DFT results

We ran HSE06 on Na$_\text{C}$ in carbon (C) [Fd$\bar{3}$m, cubic] (charge -2, spin 1/2, about C3v symmetry, nucleus: C with 4 C at 1.52 to 1.55 Å, 2.23 Å from the atom with the most spin, mean of 3 alike) and found that its ¹³C hyperfine tensor eigenvalue with the smallest absolute value is 40.0 MHz, its ¹³C hyperfine principal value A$_{2}$ (intermediate in magnitude) is 40.5 MHz, its ¹³C hyperfine tensor eigenvalue with the largest absolute value is 54.0 MHz and its part of the ¹³C hyperfine constant a$_{iso}$ due to core-electron spin polarization is -3.59 MHz.

We ran HSE06 on H$_\text{i}$–Be$_\text{Si}$ in 4H-carborundum [P6$_{3}$mc, hexagonal] (4H polytype, charge 0, spin 1/2, on the quasi-cubic site of Si, about C1 symmetry, nucleus: C with 1 Be at 1.78 Å and 3 Si at 1.85 to 1.87 Å, 3.14 Å from the atom with the most spin) and found that its ¹³C hyperfine tensor eigenvalue with the smallest absolute value is 0.08 MHz, its ¹³C hyperfine principal value A$_{2}$ (intermediate in magnitude) is -0.20 MHz, its ¹³C hyperfine tensor eigenvalue with the largest absolute value is 37.9 MHz and its part of the ¹³C hyperfine constant a$_{iso}$ due to core-electron spin polarization is -14.4 MHz.